Simulation summary

Q: What does PBEsol ΔSCF on HSE06 geometries give for an O atom (bonded to 1 H at 0.97 Å and 2 Si at 1.76 to 1.87 Å; bonded to the added H; 1.0 Å into the amorphous SiO2 from the interface at the Si face (0001) of 4H-SiC) at a regular C-C bond with added 2 H (charge +2; 0.1 Å into the 4H-SiC from the interface at the Si face (0001) of 4H-SiC) in a stack of model 4 of the polar SiO2/4H-SiC interfaces (remark: atoms' shifts narrowly missed their lab check; one small model of the interface; a bond of the stack has broken; the named bond stays whole, and another breaks)?
A: The O 1s BE shift vs. the same atom without the defect is 3.84 eV, the O 1s binding-energy shift excluding final-state screening, vs. the same atom with no defect is 3.64 eV and the final-state relaxation contribution to the O 1s BE shift vs. the same atom with no defect is 0.20 eV.

Q: What does HSE06 ΔSCF on r²SCAN geometries give for an O atom (neighbours Ga at 1.84 Å (which has 4 O), Zn at 1.87 Å (3 O), Zn at 1.90 Å (3 O); 3.25 Å from the defect) at an O vacancy with one H 2.5 Å away (charge -1; as H on metal; the missing O was bonded to 1 In and 2 Zn; the metals nearest to the vacant site are Zn at 1.2 Å, In at 1.9 Å, Zn at 2.8 Å, Ga at 3.1 Å and Ga at 3.4 Å) in underdense amorphous InGaZnO4 of density 5.24 g/cm³ (remark: not checked against measurements; a learned potential made the glass; metals trap two of the electrons, and in HSE06 such forms are almost never as stable as charge +1; without the cell's charged background, about 0.2 eV higher per unit of positive charge)?
A: The O 1s binding energy relative to the average for oxygen in the defect-free film is 0.82 eV.

Q: What does HSE06 ΔSCF on r²SCAN+rVV10 geometries give for a surface O atom (bonded to O and 4 La; 2.1 Å below the adsorbate-free surface's top heavy atom) beside reacted SF6 (split into F4S (on La) and 2 × F (on La)) on La2O3(0001) (hexagonal phase, clean surface) (surface concentration Γ = 0.83 nm⁻²) (remark: its lab check passed, but had no case like this; the substrate's O line converged slowly; other products may be lower; a little less sure, as it converged slowly)?
A: The binding energy offset of the oxygen 1s photoemission peak from the substrate's own peak is 3.16 eV.

Task: estimate the r²SCAN ΔSCF result for an O atom (neighbours In at 2.03 Å (which has 5 O), In at 2.12 Å (5 O), In at 2.16 Å (5 O); 2.71 Å from the defect) at an O vacancy holding one H (charge +1; as H on metal; the missing O was bonded to 3 In; nearest metals In at 2.1 Å, In at 2.3 Å, In at 2.5 Å, In at 3.1 Å and In at 3.2 Å) in non-crystalline In–Ga–Zn oxide with [In]:[Ga]:[Zn] = 4:1:1 (remark: not checked against measurements; a learned potential made the glass; without the cell's charged background, about 0.2 eV higher per unit of positive charge).
Answer: O 1s binding energy relative to the average for oxygen in the defect-free film -0.48 eV

Task: estimate the PBEsol ΔSCF on HSE06 geometries result for an O atom (bonded to 4 Al at 1.83 to 1.98 Å; 2.4 Å from the defect's centre; 2.7 Å into the amorphous Al2O3 from the interface at the Ga face (0001) of Al0.25Ga0.75N) at an O vacancy with added F (charge +1; 0.8 Å into the amorphous Al2O3 from the interface at the Ga face (0001) of Al0.25Ga0.75N) in a stack of Al0.25Ga0.75N(0001) with an overlayer of Al2O3 (remark: atoms' shifts narrowly missed their lab check; one small model of the interface; the glass has partly ordered).
Answer: O 1s binding energy shift relative to the average inside the defect-free amorphous Al2O3 1.28 eV, initial-state component of the O 1s binding-energy shift, referenced to the average peak position inside the pristine a-Al2O3 1.20 eV and O 1s final-state shift, referenced to the mean peak position in the interior of the pristine amorphous Al2O3 0.08 eV

Q: What does HSE06 ΔSCF on r²SCAN+rVV10 geometries give for an O atom (bonded to H and C) of intact adsorbed hexafluoroacetylacetone (enol) on bare GaAs(110) surface (surface concentration Γ = 0.74 nm⁻²) (remark: not checked against measurements)?
A: The O 1s XPS binding-energy shift w.r.t. O bonded to H and C in gas-phase 1,1,1,5,5,5-hexafluoro-2,4-pentanedione (Hhfac) is -3.07 eV.

Task: estimate the r²SCAN ΔSCF on r²SCAN+rVV10 geometries result for an O atom (bonded to C and Hf) of intact adsorbed Hf(OtBu)4 on Ru(0001) (clean surface) (surface concentration Γ = 0.63 nm⁻²) (remark: not checked against measurements).
Answer: core-level O 1s binding-energy shift (relative to O bonded to C and Hf in gaseous Hf(OtBu)4, after adding the adsorbate-free surface's work function) -0.27 eV, initial-state part of the O 1s shift (relative to O bonded to C and Hf in gaseous Hf(OtBu)4, after adding the adsorbate-free surface's work function) 1.47 eV and final-state (screening) part of the O 1s shift (relative to O bonded to C and Hf in gaseous Hf(OtBu)4, after adding the adsorbate-free surface's work function) -1.74 eV

Task: estimate the HSE06 ΔSCF on r²SCAN geometries result for P substituting for Si next to the H interstitial in hafnon (hafnium(IV) silicate) (charge -2, atom: O with 1 P at 1.60 Å and 2 Hf at 2.16 to 2.34 Å, 1.6 Å from the defect) (remark: such values missed their lab check).
Answer: change in oxygen 1s binding energy from its perfect-crystal value -0.31 eV

Task: estimate the PBEsol ΔSCF on HSE06 geometries result for an O atom (bonded to 1 H at 0.97 Å, 1 Zn at 2.04 Å and 2 In at 2.27 to 2.36 Å; bonded to the added H; 7.0 Å into the amorphous InGaZnO4 from the interface) at an O vacancy with added 2 H (charge +4; 6.3 Å into the amorphous InGaZnO4 from the interface) in a stack of all-amorphous Al2O3-on-InGaZnO4 stack (remark: atoms' shifts narrowly missed their lab check; one small model of the interface; includes a wider rearrangement of the stack; an unsure alignment; the passivant doesn't stay bonded at the defect).
Answer: O 1s binding energy shift relative to the average inside the defect-free amorphous InGaZnO4 1.83 eV, initial-state component of the O 1s binding-energy shift, referenced to the average peak position inside the pristine a-InGaZnO4 1.21 eV and O 1s final-state shift, referenced to the mean peak position in the interior of the pristine amorphous InGaZnO4 0.62 eV

Task: estimate the all-electron r²SCAN ΔSCF on r²SCAN+rVV10 geometries result for an O atom (bonded to O; one of 2 alike) of gaseous ozone (O3) (in the isolated-molecule limit).
Answer: O 1s binding energy shift relative to O bonded to 2 H in gas-phase H2O 1.76 eV

Task: estimate the PBEsol ΔSCF on HSE06 geometries result for an O atom (bonded to 1 Ga at 1.83 Å and 2 Hf at 2.16 to 2.25 Å; 3.1 Å from the defect's centre; 0.8 Å into the amorphous HfO2 from the interface) at In on Hf's site (charge -1; 0.6 Å into the amorphous HfO2 from the interface) in a stack of all-amorphous HfO2-on-InGaZn4O7 stack (remark: atoms' shifts narrowly missed their lab check; one small model of the interface).
Answer: O 1s BE shift vs. the same atom without the defect -0.10 eV, O 1s binding-energy shift excluding final-state screening, vs. the same atom with no defect -0.15 eV and final-state relaxation contribution to the O 1s BE shift vs. the same atom with no defect 0.05 eV

Task: estimate the HSE06 ΔSCF result for an O atom (bonded to 2 Si at 1.62 to 1.64 Å with an angle of 167°; 3.8 Å from the defect's centre; 1.1 Å into the amorphous SiO2 from the interface) at a Si dangling bond (backed by three Si, a model of the Pb1 centre) with added Br (charge 0; at the interface) in a stack of SiO2/Si(001) (remark: atoms' shifts narrowly missed their lab check; one small model of the interface).
Answer: O 1s BE shift vs. the same atom without the defect -0.15 eV

Task: estimate the HSE06 ΔSCF on r²SCAN geometries result for an O atom (neighbours Ga at 1.85 Å (which has 4 O), Zn at 2.06 Å (4 O), Zn at 2.13 Å (4 O), In at 2.17 Å (6 O); 2.68 Å from the defect) at an O vacancy with one H 2.2 Å away (charge -1; as H on metal; the missing O was bonded to 1 Ga and 2 Zn; the metals nearest to the vacant site are In at 1.6 Å, In at 1.8 Å, Ga at 2.5 Å, Zn at 2.6 Å and Zn at 3.2 Å) in non-crystalline In–Ga–Zn oxide with [In]:[Ga]:[Zn] = 2:1:3 (remark: not checked against measurements; a learned potential made the glass; the structure isn't a minimum in HSE06; metals trap two of the electrons, and in HSE06 such forms are almost never as stable as charge +1; includes a lasting rearrangement of the glass; without the cell's charged background, about 0.2 eV higher per unit of positive charge).
Answer: O 1s binding energy relative to the average for oxygen in the defect-free film 0.38 eV

Task: estimate the PBEsol ΔSCF on r²SCAN+rVV10 geometries result for an O atom (in C5H5MgO3; bonded to 2 O) of the adsorbed product of the step O-Mg(C5H5)* + O3 → O-Mg(C5H5O3)* (earlier: MgCp2 binds at O-H and loses Cp as CpH) on α-cristobalite SiO2(101) surface with 4.9 single silanol groups per nm² (surface concentration Γ = 0.61 nm⁻²) (remark: not checked against measurements; the product may have lower forms; less sure, as electrons probably drifted into a level that the hole pulls down).
Answer: O 1s XPS binding-energy shift relative to O bonded to 2 O in O3 gas -7.86 eV

Task: estimate the LAK ΔSCF on r²SCAN geometries result for an O atom (neighbours Zn at 1.87 Å (which has 4 O), Zn at 2.05 Å (4 O), In at 2.12 Å (6 O), In at 2.13 Å (6 O); 3.88 Å from the defect) at an O vacancy holding one H (charge +1; as H on metal; the missing O was bonded to 5 Zn; nearest metals Zn at 1.9 Å, Zn at 2.0 Å, Zn at 2.1 Å, Zn at 2.4 Å and Zn at 2.5 Å) in amorphous In-Zn oxide (In:Zn = 1:2) (remark: not checked against measurements; a learned potential made the glass; without the cell's charged background, about 0.2 eV higher per unit of positive charge).
Answer: O 1s binding energy relative to the average for oxygen in the defect-free film 0.03 eV

Q: What does HSE06 ΔSCF on r²SCAN geometries give for Ga substituting for Hf next to La substituting for Zr in ordered Hf0.5Zr0.5O2 in Pc (polar orthorhombic phase, Hf and Zr in alternate (001) planes, charge -2, atom: O with 1 Ga at 1.88 Å, 1 Zr at 2.05 Å and 1 La at 2.27 Å, 1.9 Å from the defect) (remark: such values missed their lab check)?
A: The O 1s core-level shift relative to the same site in the perfect crystal is -0.65 eV and the O 1s XPS chemical shift vs. the mean of all oxygen sites in the defect-free crystal is -0.88 eV.